Calculated properties

Formula; Symmetry; Case; Theory; Remark; Result
FSG dielectric (SiOF) with [F] = 7 at.% (Si₃₆F₈O₆₈); -; reaction Si-O + HBr → Si-Br + H-O of one molecule with one Si-O bond, at one 1.62 Å bond picked for a low transition state, with the attacked Si bonded to 1 F and 3 O, and the leaving O to 2 Si at an angle of 122° to the bond, before the molecule comes; r2SCAN+rVV10; the glass is a bond-switching model; "Bader charge of the attacked Si 3.27 e; Bader charge of the leaving O -1.62 e"
gas-phase dissociative electron attachment e⁻ + V(NtBu)F3 → VF3 + NtBu⁻; -; -; PBE0-D3(BJ)//ωB97X-D3(BJ); not checked against measurements; thermochemical threshold energy at 0 K 3.31 eV
monoclinic HfO₂; -; La_{Hf}–Si_{Hf} pair, charge 0, spin 1/2, about C1 symmetry, nucleus: Si with 5 O at 1.67 to 1.84 Å, part of the defect, 2.99 Å from the atom with the most spin; HSE06 hybrid DFT; "a lower, rearranged state exists; the isotropic part lacks core polarization"; "isotropic ²⁹Si hyperfine coupling a 16.5 MHz; axial ²⁹Si hyperfine coupling b (A∥ = a + 2b) -0.39 MHz"
gaseous WF6(thf)⁺; -; doublet, in loosely held pieces, cation of: hexafluoro(tetrahydrofuran)tungsten; ωB97X-D3(BJ); -; "shortest W-F distance 1.812 Å; W-O distance 4.502 Å"
cubic SrTiO₃ (Pm-3m) doped with Ta on 6.25% of the Ti sites (1.0×10²¹ cm⁻³); -; periodic charge-neutral doping, pristine r2SCAN lattice constants, SOC not included; r2SCAN meta-GGA; "the same calculation in HSE06 missed its lab check; forms that distort the whole host were lower"; "Fermi level above the valence band edge 2.562 eV; optical effective mass of the electrons 0.727 m_e; unscreened plasma energy 1.41 eV"
TiSi2; P6222; C40 structure, in tension along [2-1-10], other stresses relaxed; r2SCAN meta-GGA; -; "volume change (at 1% tensile strain) 0.8 %; volume change (at 2.5% tensile strain) 2.0 %; volume change (at 5% tensile strain) 4.0 %; volume change (at 7.5% tensile strain) 6.1 %; volume change (at 10% tensile strain) 8.1 %; volume change (at 12.5% tensile strain) 10.1 %"
GaAs(110) with a single OH on each outermost Ga and a single H on each outermost As; -; recoil ejection of H from the surface, hydrogen at the very top of the slab, attached through 1 H–O bond, recoiling perpendicularly outward, 0 K, 1.35 nm² cell; PBEsol on r2SCAN geometries; not checked against measurements; frozen-atom removal energy (to take neutral H far away with every atom frozen) 5.26 eV
sinoite (Si₂N₂O); -; point defect F_{O}, spin state with total moment 1 μB for defect charge 0 and 0 μB for defect charge -1, metastable form of the defect at charge 0; DD-r2SCAN; "one charge is never the lowest (negative U); it has rearranged away from the named sites"; "transition level above valence band (0/-1) 4.14 eV; transition level below conduction band (0/-1) 3.91 eV"
hydrolytic cleavage of the Si–O bond in aqueous Si(OH)F₂-OH; -; associative reaction in pure water with 3 more waters included explicitly; LC-ωPBE-D3(BJ)/SMD//B3LYP-D4; this method missed its lab check; "Gibbs energy of the first intermediate relative to the separated reactants (adduct, 25 °C) 15.7 kJ/mol; Gibbs energy of the second transition state relative to the separated reactants (H transfer, 25 °C) 26.1 kJ/mol; Gibbs energy of the second intermediate relative to the separated reactants (adduct, 25 °C) 26.6 kJ/mol; Gibbs energy of the third transition state relative to the separated reactants (H transfer, 25 °C) 26.0 kJ/mol; Gibbs energy of the third intermediate relative to the separated reactants (adduct, 25 °C) 16.4 kJ/mol"
initially clean TiN(100) in which N is replaced by 2 O, 2.8 per square nanometre; -; recoil ejection of TiO3 from the surface, collective outward surface-normal recoil of 19.26 eV on TiO₃ with its co-shared ligands, 3 Ti-N and 8 O-Ti substrate bonds, Ti 1.64 Å below the highest atom, 0.71 nm² cell, 0 K, one trajectory; r2SCAN molecular dynamics; -; largest displacement in the slab (as the TiO3 comes clear) 0.49 Å
a single Hf adatom on Rh(100); -; -; transition-state theory on RPBE with r2SCAN+rVV10's prefactor; the same calculation in r2SCAN+rVV10 missed its lab check on barriers; "rate per path of hopping in the easiest direction (25 °C) 0.00028 s⁻¹; rate per path of hopping in the easiest direction (100 °C) 0.41 s⁻¹; rate per path of hopping in the easiest direction (250 °C) 1700 s⁻¹; rate per path of hopping in the easiest direction (400 °C) 170000 s⁻¹"
zinc-doped GaAlAs₂ (P-4m2) containing 3.4×10²⁰ cm⁻³ of substitutional Zn_Ga (3.12% of that sublattice); -; periodically doped ordered alloy, neutral impurities, r2SCAN cell parameters from before doping, excluding SOC; TASK on r2SCAN geometries; not checked against measurements; number of free holes per dopant 1
gaseous ZrF4(CO); -; name: carbonyltetrafluorozirconium; G0W0@ωB97X-D3(BJ)//ωB97X-D3(BJ); not checked against measurements; "binding energy of occupied level 1 (counted from the highest, with levels of like energy grouped) 14.5 eV; binding energy of occupied level 2 (counted from the highest, with levels of like energy grouped) 14.9 eV; binding energy of occupied level 3 (counted from the highest, with levels of like energy grouped) 15.4 eV; binding energy of occupied level 4 (counted from the highest, with levels of like energy grouped) 16.0 eV; binding energy of occupied level 5 (counted from the highest, with levels of like energy grouped) 16.9 eV; binding energy of occupied level 6 (counted from the highest, with levels of like energy grouped) 18.2 eV"
Pca2_1 ZrO₂ (111) slab in vacuum (6 cation layers); -; polar axis c, 1 OH⁻ on the positive face and 1 H⁺ on the negative face, with 2 Gd for Zr and 1 O vacancy per 46 Å² cell, dopants in the outermost cation layer at the negative face; one-shot HSE06 on r2SCAN+rVV10 orbitals and geometries; "not checked against measurements; includes a lasting rearrangement of the host"; solution energy (taking up bixbyite Gd2O3 and giving off monoclinic ZrO2) -0.494 eV per Gd
amorphous 3:1:1 indium-gallium-zinc oxide; -; "O atom (bonded to 2 In and 1 Ga; 4.00 Å from the defect) at an O vacancy holding one H (charge +1; as H on metal; the missing O was bonded to 3 In; nearest metals In at 2.0 Å, In at 2.1 Å, In at 2.3 Å, Zn at 2.8 Å and Ga at 3.3 Å)"; r2SCAN meta-GGA; "not checked against measurements; a learned potential made the glass; includes a lasting rearrangement of the glass; without the cell's charged background, about 0.2 eV higher per unit of positive charge; with the core hole its sign may differ"; "initial-state O 1s binding-energy shift (relative to its element's mean in the defect-free film) -0.31 eV; initial-state O 1s binding-energy shift (relative to the same atom without the defect) -0.02 eV"
fourth TS on the aqueous pathway for HF₂⁻-induced Ti–O bond cleavage in the Ti(OH)F₂–OTi(OH)₃ cluster representing TiO₂; -; "3 further explicit waters, etchant at 1 mol/L, a path on which the metal first binds the new group; at this point: Ti-O breaks"; ωB97M-V/SMD//B3LYP-D4; -; "Ti-O Wiberg bond order (bond to the leaving group) 0.05; intrinsic atomic orbital charge on the central Ti 1.65 e; intrinsic atomic orbital charge on the leaving O -0.81 e"
pristine (10-10) surface of wurtzite ZnO; -; ordered monolayer of the thiol C7H8S (R-SH → RS* + H*, R = benzyl, H* on a surface anion); BEEF-vdW on rev-vdW-DF2 geometries; this kind of calculation missed its lab check; packing density with the lowest energy per molecule (out of 2.39, 2.98 and 3.98) 2.39 molecules/nm²
amorphous Ga-Zn oxide (Ga:Zn = 1:1); -; "Zn atom (bonded to 5 O; 3.00 Å from the defect) at interstitial H (charge -1; as H on metal; nearest metals Ga at 1.6 Å, Zn at 2.2 Å, Ga at 2.5 Å, Zn at 2.9 Å and Zn at 3.0 Å)"; r2SCAN meta-GGA; "not checked against measurements; a learned potential made the glass; usually not the lowest form at this charge; without the cell's charged background, about 0.2 eV higher per unit of positive charge; with the core hole its sign may differ"; "initial-state Zn 1s binding-energy shift (relative to its element's mean in the defect-free film) -0.10 eV; initial-state Zn 1s binding-energy shift (relative to the same atom without the defect) 0.12 eV"
Si₃H₈* dissociation into SiH₃SiH₂SiH₂* and H* on the Si-terminated (112) surface of tetragonal MoSi₂ with 14.5 preadsorbed F atoms per nm²; -; 1.24 nm² surface supercell; optB88-vdW//rev-vdW-DF2; "the same calculation in rev-vdW-DF2 missed its lab check on clean surfaces' barriers; the surface itself rearranges; the layer rearranges into a lower form than its reference; the layer has a lower arrangement that the search missed; the barrier may be far too high, as the path may not begin at the reactant's lowest pose; counts from the reactant's rearranged layer; the top may be too high, as its layer is in a higher form than the reactant's; may include a further rebuilding of the surface"; activation barrier from the adsorbed reactant 1.74 eV
amorphous In-Zn oxide (In:Zn = 1:2); -; "O atom (neighbours Zn at 1.99 Å (which has 5 O), Zn at 2.05 Å (4 O), In at 2.06 Å (4 O), Zn at 2.07 Å (5 O); 2.98 Å from the defect) at an O vacancy holding one H (charge +1; as H on metal; the missing O was bonded to 2 In and 2 Zn; nearest metals Zn at 1.9 Å, In at 2.3 Å, Zn at 2.6 Å, In at 2.7 Å and Zn at 3.1 Å)"; r2SCAN meta-GGA; "not checked against measurements; a learned potential made the glass; without the cell's charged background, about 0.2 eV higher per unit of positive charge; with the core hole its sign may differ"; "initial-state O 1s binding-energy shift (relative to its element's mean in the defect-free film) 0.14 eV; initial-state O 1s binding-energy shift (relative to the same atom without the defect) 0.31 eV"
Si2 Ta1; P6₂22, No. 180; isolated 0.78 nm thick (10-11) slab, atomic layers: 20, termination: Si on both faces, as-cut spacing to next Si layer: 0.67 Å, temperature: 300 K, transport direction: [1-210]; PBEsol on rescaled r2SCAN geometries; not checked against measurements; "ballistic conductance per width 1.87 G₀/nm; ballistic conductance per cross-sectional area 0.186 ×10¹⁵ S/m²; ratio to the bulk's ballistic conductance per area 0.498; ratio to the bulk's conductivity (at the same constant relaxation time) 0.216"
Ge(110), with one F on each top Ge atom; -; etch step (*Ge)(*GeF)2GeF + F(g) → (*Ge)(*GeF)GeF2 + *GeF• (F• breaking the Ge-Ge chain bond), 1.36 nm² cell; rev-vdW-DF2//r2SCAN+rVV10; not checked against measurements; reaction energy (from the separated reactants to the product) -2.98 eV
MoO₂Br₂(ads) → MoOBr₂(ads) + O(ads) on Mo(110) at a CO precoverage of 10.7 nm⁻²; -; 1.12 nm² surface supercell; harmonic transition-state theory on rev-vdW-DF2; "this method missed its lab check on clean surfaces' barriers; it may split as it lands; the saddle has no imaginary mode on a rigid slab; may be too fast, as any rise to the separated fragments isn't counted; further bonds break past the saddle"; "log10 of the forward rate constant in s⁻¹ (200 °C) 7.3; log10 of the forward rate constant in s⁻¹ (300 °C) 8.1; log10 of the forward rate constant in s⁻¹ (400 °C) 8.7"
a-SiO₂ carrying 1.4 free OH nm⁻²; -; reaction Si* + 2 BF3(g) → [2 B in Si's place, with 2 F adsorbed]* + SiF4(g) at a top Si atom (originally bonded to 4 O), surface unit cell of 1.45 nm²; RPBE//r2SCAN+rVV10; "not checked against measurements; a state may be metastable; one patch of a glass that a learned potential made; the site is in a strained three-membered ring; the surface is metastable, as it has a lower form"; reaction energy of the conversion -1.76 eV
Si vacancy with added 3 H near the interface of pseudomorphic Si0.75Ge0.25 on Si(001); -; located in Si₀.₇₅Ge₀.₂₅, interface 1 at a distance of 3.4 Å; TASK; "one site in one model; the same calculation in HSE06 missed its lab check"; transition level above valence band of Si0.75Ge0.25 (0/-1) 0.63 eV
amorphous 2:1:2 indium-gallium-zinc oxide; -; "In atom (bonded to 4 O; 3.57 Å from the defect) at an O vacancy holding one H (charge +1; as H on metal; the missing O was bonded to 1 In, 1 Ga and 1 Zn; nearest metals Ga at 1.9 Å, Zn at 2.2 Å, Zn at 2.7 Å, In at 3.0 Å and Ga at 3.7 Å)"; r2SCAN meta-GGA; "not checked against measurements; a learned potential made the glass; without the cell's charged background, about 0.2 eV higher per unit of positive charge; with the core hole its sign may differ"; "initial-state In 1s binding-energy shift (relative to its element's mean in the defect-free film) 0.21 eV; initial-state In 1s binding-energy shift (relative to the same atom without the defect) 0.07 eV"
the aqueous cleavage of the Zr-O bond of Zr(OH)3-OZr(OH)3 (a cluster model of ZrO2) by F⁻; -; 6 further explicit waters, etchant at 1 mol/L, a path on which the metal first binds the new group; ωB97M-V/C-PCM//B3LYP-D4; "this method missed its lab check; the metal has fewer neighbors than in many solids, so may react far more easily than its film; the metal may hold too few waters; ωB97M-V's barriers on metals are below measured ones; forms with a further bridge, which can be much lower, were left out"; "Gibbs energy barrier at 25 °C (largest rise from the reactants or any minimum reached first) 53.4 kJ/mol; log10 of the Eyring rate per bond in s⁻¹ (25 °C, 1 mol/L of etchant) 3.4"
P on Si's site near the interface of Si4O5N2 on Si(001); -; 1.6 Å into the amorphous Si4O5N2 from interface 2, at a site bonded to 1 N + 3 O, Fermi level at the VBM of Si, against black P and Si; HISS; "one site in one model; not checked against measurements"; formation energy (charge +1) 2.12 eV
Ru1 Si1; Pm-3m, No. 221; Geᵢ migration; PBEsol on r2SCAN geometries; not checked against measurements; "migration barrier (within the (100) plane) 0.78 eV; migration barrier (in all three dimensions) 0.78 eV; solution energy at the highest saddle (against bulk Ge) 8.12 eV; energy of the true interstitial above the lowest form, where it takes a host atom's site 0.53 eV; migration barrier as a true interstitial, never resting on a host atom's site 0.49 eV"
BAs (F-43m) with Te on 1.56% of the As sites (5.7×10²⁰ cm⁻³); -; periodic array of neutral dopants, at the undoped r2SCAN lattice, site symmetry -43m; r2SCAN meta-GGA; not checked against measurements; "mean nearest-neighbor distance of Te 2.220 Å; displacement of Te from the lattice site 0.00 Å; mean nearest-neighbor distance of the replaced atom in the undoped host 2.072 Å"
an O dangling bond (backed by one Si) near the interface of SiO2 on Si(001) (model 3); -; 5.3 Å into the amorphous SiO2 from interface 1, total charge 0, reaction: O-H + H′2 → O-H′ + HH′; r2SCAN meta-GGA; "one path at one site in one model; the products have a lower arrangement; the same calculation in HSE06 missed its lab check"; energy of the final state relative to the neutral passivated site alone and H2 in the gas 0.06 eV
α-In₂Se₃-structured In₂Te₃ single layer; -; homogeneous polarization reversal with the lattice held fixed; DFT-LDA; "not checked against measurements; the gap closes away from the polar form, so it's sensitive to the k-mesh"; switching barrier 42.06 meV per 5-atom cell